Computed values

1. orthorhombic BaCaZnP₂ (100) (No. 36), terminated by BaCaZnP₂ over BaCaZnP₂, from the bulk band edges: HSE ionization energy 3.8 eV
2. beta-AgVO3 (Cm), (100) surface, ending in half a plane of Ag over O and O, from the bulk band edges: r²SCAN ionization energy 6.6 eV
3. Cu2CdSnSeS3 (Cm), (010) surface, ending in half a plane of CuS over CuS, from the bulk band edges: HSE ionization energy 6.1 eV
4. double perovskite Sr₂YTaO₆ (101̄), terminated by O over O and O, from the bulk band edges: r²SCAN ionization energy 6.2 eV
5. Ba7Sn(BO3)6 (R-3), (11-20) surface, ending in half a plane of Ba2O2 over Ba, from the bulk band edges: r²SCAN ionization energy 3.8 eV
6. zircon-type ScAsO₄ (100), terminated by O over ScAsO₂, from the bulk band edges: HSE ionization energy 9.3 eV
7. monoclinic Ba₂P₇Br (010) (No. 11), terminated by half a plane of P over P, Ba₂P₃Br, P, 2 P and P, from the bulk band edges: HSE ionization energy 5.2 eV
8. orthorhombic Zr₂O(PO₄)₂ (100) (No. 64), terminated by 2 O over Zr₂O₅P₂, from the bulk band edges: HSE ionization energy 9.0 eV
9. trigonal Ba₃ZrSn₂O₉ (011̄1) (No. 164), terminated by ZrSn₂O₆ over Ba₃O₃, from the bulk band edges: HSE ionization energy 6.6 eV
10. rhombohedral KScO₂ (101̄4) (No. 166), terminated by O over KSc, from the bulk band edges: r²SCAN ionization energy 4.3 eV
11. monoclinic BaBi₂F₈ (001) (No. 12), terminated by F over 2 F, from the bulk band edges: HSE ionization energy 7.8 eV
12. ThRu4P12 (Im-3), (110) surface, ending in half a plane of P over Ru2P2, from the bulk band edges: HSE ionization energy 4.6 eV